First-principles data

| compound | system | method | remark | result |
|---|---|---|---|---|
| transformation of SiH2(NH2)2 plus H2O2 into SiH(OH)(NH2)2 plus H2O under aqueous conditions | pure water as a continuum only, non-dissociated solutes at 1 mol/L | ωB97M-V/C-PCM//B3LYP-D4 | checked against only a few measurements | G(products) − G(reactants) at 25 °C -443.2 kJ/mol |
| transformation of SiH2F(SiH3) plus H2O2 into H2O plus SiHF(OH)(SiH3) under aqueous conditions | pure water as a continuum only, non-dissociated solutes at 1 mol/L | DLPNO-CCSD(T)/CBS//B3LYP-D4 plus ωB97M-V/SMD solvation | checked against only a few measurements | G(products) − G(reactants) at 25 °C -449.8 kJ/mol |
| transformation of HF plus Si(OH)2(OSiH3)(CH2CH2CH2NH2) into SiF(OH)2(CH2CH2CH2NH2) plus SiH3(OH) under aqueous conditions | pure water as a continuum only, non-dissociated solutes at 1 mol/L | LC-ωPBE-D3(BJ)/SMD//B3LYP-D4 | checked against only a few measurements; the continuum hydrates HF too weakly | G(products) − G(reactants) at 25 °C -31.2 kJ/mol |
| the aqueous reaction H2O + [Si(O)(OSiH3)3]⁻ → SiH3(OH) + [Si(O)(OH)(OSiH3)2]⁻ | undissociated molecules at 1 mol/L in pure water, no explicit solvent | ωB97M-V/SMD//B3LYP-D4 | checked against only a few measurements | G(products) − G(reactants) at 25 °C 8.6 kJ/mol; reaction energy (electronic, no ZPE or thermal corrections) 23.3 kJ/mol |